First-principles data

[PBEsol] Hf₂RuTi₂ [R-3m, No. 166]: D(E) averaged from about 0.2 eV below to about 0.2 eV above EF = 0.726 states/eV per atom, G_Hill = 74.34 GPa, isotropic Young's modulus in the Voigt–Reuss–Hill (VRH) scheme = 190.2 GPa, elastic tensor component C11 = 241.0 GPa, elastic tensor component C12 = 101.4 GPa, elastic tensor component C13 = 88.59 GPa